Formula  Case  Method  Summed spin population Σρ(In) [electrons]  Summed spin population Σρ(O) [electrons]  Summed spin population Σρ(Tc) [electrons]
c-indium oxide  Tc replacing In, +2 charge state, total spin 1, In site with 6 bonds to O averaging 2.19 Å, approximate point group C2  DD-PBE0 on HSE06 geometries  0.05  0.39  1.56